DFT results

Formula & Space group & Case & Functional & Remark & Result \\
\hline
low-density amorphous InGaZnO$_{4}$ (5.24 g/cm³) & - & O atom (neighbours Ga at 1.84 Å (which has 4 O), Ga at 1.89 Å (4 O), Zn at 2.01 Å (5 O); 2.53 Å from the defect) at an O vacancy holding one H (charge -1; as H on metal; the missing O was bonded to 2 In and 1 Ga; nearest metals In at 1.6 Å, In at 2.0 Å, In at 2.9 Å, In at 3.5 Å and Ga at 3.5 Å) & LAK on r2SCAN geometries & such values missed their lab check; a learned potential made the glass; metals trap two of the electrons, and in HSE06 such forms are almost never as stable as charge +1 & ¹⁷O QCC (C_Q) 4.42 MHz; quadrupolar asymmetry 0.40 \\
amorphous phase of In-Ga-Zn-O with 1:2:1 cation stoichiometry & - & O atom (bonded to 2 In and 1 Ga; 2.79 Å from the defect) at interstitial H (charge -1; as H on metal; nearest metals Ga at 1.6 Å, Ga at 2.4 Å, Ga at 2.7 Å, Ga at 2.8 Å and Zn at 3.4 Å) & LAK on r2SCAN geometries & such values missed their lab check; a learned potential made the glass; usually not the lowest form at this charge & ¹⁷O QCC (C_Q) 5.11 MHz \\
HfO2 & Pca21 & Ti on Hf's site next to a vacancy of O, in its lowest form at each charge & DFT-r2SCAN & not checked against measurements & trace of the relaxation volume tensor for q = -1, E$_{F}$ at the VBM -2.6 Å3; relaxation volume ΔV$_{rel}$ of the -1 charge state, Fermi energy at the conduction band edge -4.3 Å3 \\
gaseous FeF(CO)2⁻ & - & triplet, anion of: dicarbonylfluoroiron & ωB97X-D3(BJ) & - & stockholder (Hirshfeld) charge on Fe 0.04 e; stockholder (Hirshfeld) charge on F -0.43 e; net Hirshfeld charge of each carbonyl (CO) ligand -0.30 e; Hirshfeld spin on Fe 2.50; Hirshfeld spin on F 0.08; Hirshfeld spin per CO -0.29 \\
wurtzite ZnO & P6$_{3}$mc & iron substitutional on zinc, charge +1, spin 5/2, about C3v symmetry, nucleus: Zn with 4 O at 1.95 to 2.04 Å, 3.24 Å from the atom with the most spin, mean of 3 alike & r2SCAN on HSE06 geometries & the isotropic part lacks core polarization & isotropic part of the zinc-67 hyperfine coupling 0.44 MHz; axial component (A∥ − A$_{iso}$)/2 of the ⁶⁷Zn hyperfine tensor 0.22 MHz \\
the reaction Rh(EtCp)* → Rh(cyclo[C(CHCH3)CHCHCHCH])* + H* on Rh(111) precovered with 4.0 N per nm² & - & 1.01 nm² cell & rev-vdW-DF2 & this method missed its lab check on clean surfaces' barriers; it binds differently on the clean surface & TS energy shift, covered minus clean surface, gas-referenced -0.14 eV \\
Ti(NH$_{2}$)Cl$_{4}$(ads) → Ti(NH)Cl$_{4}$(ads) + H(ads) on TiN(100) with mixed N/Ti termination & - & - & harmonic transition-state theory on RPBE//rev-vdW-DF2 & - & decadic logarithm of the forward rate coefficient in s⁻¹ at 200 °C -0.5; decadic logarithm of the forward rate coefficient in s⁻¹ at 300 °C 1.8; decadic logarithm of the forward rate coefficient in s⁻¹ at 400 °C 3.5; log10 of the backward rate constant in site⁻¹ s⁻¹ at 300 °C and unit coverages 7.1 \\
gaseous [MgF2]2 & - & name: magnesium difluoride dimer & r2SCAN-D4//ωB97X-D3(BJ) & not checked against measurements & adiabatic ionization energy (AIE) 11.52 eV; VEA 0.66 eV; EA (adiabatic, to the rearranged anion) 1.50 eV; vertical detachment energy of the isomerized anion 2.44 eV \\
amorphous phase of In-Ga-Zn-O with 1:3:2 cation stoichiometry & - & O atom (bonded to 2 In and 2 Ga; 3.92 Å from the defect) at an O vacancy (charge 0; the missing O was bonded to 1 In, 1 Ga and 1 Zn; nearest metals Zn at 1.5 Å, Ga at 1.6 Å, In at 2.5 Å, Ga at 3.1 Å and Ga at 3.1 Å) & DFT-r2SCAN & not checked against measurements; a learned potential made the glass; with the core hole its sign may differ & O 1s binding energy shift in the initial-state approximation, relative to the O mean in the pristine film 0.40 eV; initial-state ΔBE(O 1s) vs. the same atom without the defect -0.02 eV \\
silicon (100)-(2×1) with a single fluorine on each dimer atom & - & etch step (*Ge)(*Si)(*SiF)SiF + HF(g) → (*Ge)(*Si)SiF2 + *SiHF (HF breaking the Si-Si dimer bond; Ge in place of one of the site's Si neighbours), A = 1.18 nm² per surface cell & HSE06-D3(BJ)//r2SCAN+rVV10 & r2SCAN+rVV10 missed its lab check on barriers & energy barrier from the adsorbed state 1.61 eV; transition-state energy vs. reactants at infinite separation 1.29 eV; reverse activation barrier, E$_{a}$,rev 2.70 eV \\
Cu interstitial in hydrogenated amorphous silicon carbonitride (a-SiCN:H, 39 at.% H) & - & charge q = +1, E$_{F}$ − E$_{VBM}$ = E$_{g}$/2, mean of the per-cell minimum-energy sites & PBEsol on r2SCAN geometries & not checked against measurements; the glass is a bond-switching model; the glass settled further in some cells & solution energy with respect to elemental bulk Cu 1.85 eV; E$_{sol}$ (ref. free Cu atom) -2.22 eV \\
CH$_{2}$C(O)CHC(CH$_{2}$)O adsorbed on the Ru (0001) facet & - & - & rev-vdW-DF2 & - & nearest-neighbour C_ads–Ru_surf distance 2.16 Å; nearest-neighbour O_ads–Ru_surf distance 2.05 Å; maximum C-C bond length within the adsorbate 1.47 Å; longest carbon-oxygen bond length in the adsorbate 1.33 Å \\
Si_ad on Pd/Si-terminated Pd$_{2}$Si(10$\bar{1}$0) (Fe$_{2}$P prototype) & - & unreconstructed surface, lowest-energy termination & RPBE + transition-state theory with r2SCAN vibrations & the same calculation in r2SCAN missed its lab check on pure metals' adatoms; the vibrations may not be converged with the k-points; the crystal distorts easily, so it may depend on the cell; may be far off, as the crystal is nearly unstable & log10 of the surface-defect hopping diffusivity in cm²/s at 300 °C, transverse to [001] -8.2; log10 of the mass-transfer surface diffusivity δ$_{s}$·D$_{s}$ in cm^3/s across [001] at 100 °C, stoichiometric composition -30.9; log10 of the mass-transfer surface diffusivity δ$_{s}$·D$_{s}$ in cm^3/s across [001] at 300 °C, stoichiometric composition -23.6; log10 of the mass-transfer surface diffusivity δ$_{s}$·D$_{s}$ in cm^3/s across [001] at 400 °C, stoichiometric composition -21.6 \\
polar o-phase (Pca21) Hf$_{0.5}$Zr$_{0.5}$O$_{2}$ (011) film with 8 layers of metal ions and vacuum on both sides & - & polarization along the c axis, alternating Hf/Zr layers, coverage of 1 HCl per 37 Å² on each surface & r2SCAN+rVV10 & not checked against measurements; it may have no barrier to the lower form; sensitive to the arrangement of H; only metastable; the k-mesh can miss a band edge & E$_{vac}$ − E$_{CBM}$(bulk) at the positive polar face 2.09 eV; EA (bulk band edge, negative polar face) 4.70 eV \\
bilayer ZrSe$_{2}$ in antiparallel alignment as it slides from the AbC AcB to the AbC BaC configuration & - & with +2% biaxial strain applied, stacking notation starts at the bottom, capitals mark anions & r2SCAN+rVV10 & not checked against measurements & shear domain wall energy γ$_{DW}$ from the Frenkel-Kontorova model 0.628 eV/nm; γ$_{DW}$ (tensile, Frenkel-Kontorova) 0.964 eV/nm; tensile domain-wall width w from the Frenkel-Kontorova (FK) model 6.89 nm \\
dissociative ionization of gaseous HfCl$_{3}$(O$_{2}$CH) to HfCl$_{3}$⁺ + O$_{2}$CH + 2e⁻ by electron impact & - & - & B2GP-PLYP-D3(BJ)//ωB97X-D3(BJ) & not checked against measurements & reaction threshold energy from thermochemistry at 0 K 13.59 eV \\